Computed values

## Nb(CH₃)₃ adsorbed on the Si-terminated NbSi₂(10-12) surface
RPBE//rev-vdW-DF2 results
remark: the same calculation in rev-vdW-DF2 missed its lab check; the surface itself rearranges
formation energy E_f with respect to solid niobium and gaseous CH₄ and H₂: 2.45 eV

## low-density non-crystalline InGaZnO₄ (mass density 5.53 g/cm³), O atom (bonded to 2 Ga and 2 Zn at 1.91 to 2.16 Å), non-defective cell, melt-quench realization 4
r2SCAN results
remark: such values missed their lab check; a learned potential made the glass
NQCC C_Q for ¹⁷O: 3.69 MHz
electric-field-gradient (EFG) asymmetry η: 0.70